Computed values

crystal  symmetry  case  theory  remark  energy relative to the I-4 order [meV/atom]
Mg4SeSTe2  P1  -  HSE06  -  14.34
BeCdO4Sn  P-42c  -  HSE06  -  34.89
ScAg2GaS4  C2  C2 order  HSE06  doubtful: it includes the strain energy of another functional's geometry  3.494
CaMgP4Pb2  Aem2  -  AM05  doubtful: it includes the strain energy of another functional's geometry  19.12
Ag2Cl4Zn  Aem2  -  vdW-DF2  doubtful: it includes the strain energy of another functional's geometry  30.31
ordered Sn0.125Ge0.125Si0.75  P1  -  HSE06  doubtful: it includes the strain energy of another functional's geometry  -1.721
CuAgAl2Te4  Ama2  -  MS2  doubtful: it includes the strain energy of another functional's geometry  62.32
ordered Mg0.5Hg0.5SiAs2  Fmm2  -  r2SCAN  doubtful: it includes the strain energy of another functional's geometry  87.34
ordered In0.25Ga0.5Al0.25Sb  Ama2  -  rSCAN  doubtful: it includes the strain energy of another functional's geometry  9.190
CuGaHg2S4  Fmm2  -  HSE06  doubtful: it includes the strain energy of another functional's geometry  12.78
Ag2GeMgSe4  Fmm2  -  PET-MAD-S 1.6 (machine-learned potential)  -  14.36
ordered Sn0.25Ge0.5Si0.25C  I-42m  -  r2SCAN  -  -14.82
Cu2CdSnSe4  Fmm2  -  LDA  doubtful: it includes the strain energy of another functional's geometry  -1.865
AgCuSnTe4Zn  Aem2  -  PBEsol  -  18.68
Ga2Po4Zn  Fmm2  -  r2SCAN  doubtful: it includes the strain energy of another functional's geometry  7.870
Ag2AsCuSe4  Fmm2  -  r2SCAN  doubtful: it includes the strain energy of another functional's geometry  32.20
ordered Hg0.5Mg0.25Zn0.25Se  Fmm2  -  r2SCAN  -  3.723
AgIn2LiSe4  Fmm2  -  HSE06  doubtful: it includes the strain energy of another functional's geometry  9.333
ordered HgSn0.5Si0.5P2  Aem2  -  CAM-B3LYP  doubtful: it includes the strain energy of another functional's geometry  31.83
AgLiIn2Te4  Aem2  -  PBEsol  -  30.21
ordered Cd2Se0.5S0.5Po  Fmm2  -  r2SCAN  -  20.80
CdSnTe4Zn2  Fmm2  -  SevenNet-l3i5 (machine-learned potential)  -  8.412
BeLi2SiTe4  Fmm2  -  BEEF-vdW  doubtful: it includes the strain energy of another functional's geometry  48.09
AlBiGa2N4  Fmm2  -  PBEsol  doubtful: it relaxed to a cell whose proportions differ from the given one's by over 8%  -3.194
ordered Mg0.5Cd0.5GeAs2  P1  -  HSE06  -  0.425
AlBCu2S4  Aem2  -  revTPSS  doubtful: it includes the strain energy of another functional's geometry  43.71
CuGaHg2Se4  Fmm2  -  LDA  doubtful: it includes the strain energy of another functional's geometry  14.23
AgCuHgSe4Sn  Aem2  -  HSE06  doubtful: it includes the strain energy of another functional's geometry  65.92
KLaO6SnZr  P-421m  -  HSE06  doubtful: it includes the strain energy of another functional's geometry  5.189
ordered Al2SiSe0.5S0.5  P1  -  r2SCAN  -  43.65
ordered Cd0.25Hg0.25Zn0.5S  Aem2  -  PBE0-1/3  doubtful: it includes the strain energy of another functional's geometry  3.840
MgY2Se4  Aem2  -  PET-MAD-S 1.6+D3(BJ) (machine-learned potential)  -  9.610